Simulation summary

KReF6 (R-3m) | r2SCAN meta-GGA | field gradient Vzz (K): 1.41 ×10²¹ V/m² | field gradient's asymmetry (K): 0.25 | quadrupole coupling size (K): 2.05 MHz | highest NQR line (K): 1.04 MHz | field gradient Vzz (Re): 32.3 ×10²¹ V/m² | field gradient's asymmetry (Re): 0.66
Rb$_{3}$Li$_{2}$GaMo$_{4}$O$_{16}$ (I-42d, no. 122) | r2SCAN shifted to the HSE06 gap | refractive index at 589 nm (across c): 1.89 | refractive index at 589 nm (along c): 1.82
CsYTe$_{2}$ (R-3m, no. 166) | r2SCAN+rVV10 | calculated band gap: 1.56 eV
NaAgSnBr6 (P312) | r2SCAN+rVV10 | hole mass (in the ab plane): 2.4 m_e | hole mass (along c): 2.0 m_e
K$_{2}$LiFeCl$_{6}$ (Fm-3m, no. 225) | r2SCAN+U | electron density of states mass: 7.8 m_e | effective density of conduction states at 300 K: 5.4e+20 per cm³ | distance to the next conduction band of its spin: 0.00 eV | hole mass: 1.7 m_e | hole density of states mass: 3.4 m_e | effective density of valence states at 300 K: 1.6e+20 per cm³
Ti$_{7}$Ga$_{3}$ (C2/m, no. 12) | r2SCAN meta-GGA | bulk modulus: 110 GPa
CeAu3Al7 (R-3c) | r2SCAN meta-GGA | unscreened plasma energy of free electrons: 3.05 eV | least unscreened plasma energy over polarisations: 1.78 eV | lowest plasmon: 15.01 eV | sunlight absorbed by an opaque piece: 43 % | daylight through a 10 nm film: 16 % | width of hyperbolic range: 0.00 eV
MnRu$_{6}$Al$_{5}$ (Cmmm, no. 65) | r2SCAN meta-GGA | nearest neighbours (Mn–Ru): 2.57 Å | nearest neighbours (Ru–Al): 2.57 Å
In2CrF5 (P-1) | r2SCAN+U | elastic constant (C11): 45.5 GPa | elastic constant (C12): 12.1 GPa | elastic constant (C13): 8.0 GPa | elastic constant (C22): 80.8 GPa | elastic constant (C23): 10.2 GPa | elastic constant (C33): 6.8 GPa
GdYPt2Ga4 (Amm2) | r2SCAN meta-GGA | sizes of spin moments (with spin-orbit coupling, Gd): 7.05 μB
KMnVTe$_{3}$ (P2$_{1}$/m, no. 11) | r2SCAN+rVV10 | mean electron mass: 13.00 electron masses
NbWS$_{4}$ (Pm, no. 6) | r2SCAN+rVV10 | interband ε2 (0.5 eV): 21 | interband ε2 (0.75 eV): 10 | interband ε2 (1 eV): 1.7 | interband ε2 (1.25 eV): 0.61 | interband ε2 (1.5 eV): 0.32 | interband ε2 (2 eV): 0.58
Na$_{2}$LiPuI$_{6}$ (R3, no. 146) | r2SCAN+rVV10 | distance to the next valence band of its spin: 0.15 eV | distance to the valence top of the other spin: 0.88 eV
LaMgAuSi$_{2}$ (I-4m2, no. 119) | r2SCAN meta-GGA | mean Bader basin volume (La): 22.2 Å³ | mean Bader basin volume (Mg): 5.9 Å³ | mean Bader basin volume (Au): 26.4 Å³ | mean Bader basin volume (Si): 22.6 Å³
6H-perovskite Ba$_{3}$ZnIr$_{2}$O$_{9}$ | r2SCAN meta-GGA | largest spin moment within a sphere: 0.34 μB | best other order less best altermagnet: -28 meV per magnetic atom
LaScRu (P4/nmm, no. 129) | r2SCAN meta-GGA | colour CIELAB (L*): 78 | colour CIELAB (a*): 0.00 | colour CIELAB (b*): 2 | colour CIELAB (C*): 2